DFT results

At the RPBE//r²SCAN+rVV10 level, the reaction H(g) → H(surface) on clean Co(0001) surface after uptake of 1.6 H atoms/nm² (surface area of 0.63 nm² per cell) (remark: r2SCAN+rVV10 missed its lab check; its electronic state is in doubt) shows an average reaction energy from zero to this coverage of -2.68 eV.